First-principles data

## HfSSe (No. 156), 2D sheet, 5 monolayers
r2SCAN results
remark: doubtful
conduction band minimum below the vacuum level: 5.2 eV

## ordered InAs0.75Sb0.25 (No. 25)
LDA results
volume: 29 Å^3/atom

## Ga2InAs2Sb (11-20) (No. 156), 8.5 Å thin film
HSE06+D3(BJ) results
ionization potential: 5.2 eV

## SnCdP2 (No. 160), In_{Sn}, site fraction 1/7
PBE results
electronic density of states near the Fermi level (within about 0.4 eV): 0.167 states/eV per atom

## PtPdSi (F-43m), neutral Pd-on-Pt antisite, 24-atom cell, from the pure elements
PET-OMAD-S (machine-learned potential) results
ΔE_f: 0.1 eV

## Pb3Se2Te (Immm), neutral Se-on-Pb antisite (site 1 of 2), 30-atom cell
PBE0@PBE results
calculated largest energy gap near the Fermi level: 1.544 eV
calculated HOMO-LUMO gap: 1.544 eV

## ordered PtGe0.5Si0.5 (010) (No. 11), 7.3 Å thin film
LDA results
vacuum work function: 5.0 eV

## Hg2Cd3Se2Te3 (No. 8), Al_{Hg} (next to 4 Te), site fraction 1/6
PBEsol results
calculated HOMO-LUMO gap: 0.000 eV